| crystal | symmetry | case | method | result |
|---|---|---|---|---|
| Ba₃P | P6₃/mcm, No. 193 | external pressure of 2 GPa | r2SCAN | D(E) averaged from about 0.2 eV below to about 0.2 eV above E_F 1.173 states/eV per atom |
| WMoC | P3m1 | -1.5% uniaxial strain along [1-100] | PBEsol | mean atomic volume 12 Å³/atom |
| BaCaHfSnO₆ | F4̄3m, No. 216 | - | MACE-MPA-0+D3(BJ) (machine-learned potential) | ΔH_f -3.0 eV atom⁻¹ |
| Zn₂PBr | R3m, No. 160 | - | PBE+D3(BJ) | a-axis length 3.985 Å; unit-cell edge length c 20.35 Å; crystal density 4.302 g cm⁻³; average nearest-neighbor distance ⟨d_NN⟩ 2.361 Å; d_min(Br–first shell) 2.638 Å; maximum distance from Br to its first-shell neighbors 2.638 Å |